Calculations on polar orthorhombic (Pca21) ZrO2 with Gd on 6.25% of the cation sites and compensating vacancies on 1.56% of the O sites (stress-free, one quasi-random Zr30Gd2O63 cell) with r2SCAN+rVV10 yield a crystal volume per cation-sublattice site of 34.39 Å^3 and an average anion off-centering along the polar direction, relative to the fluorite sites of 0.260 Å.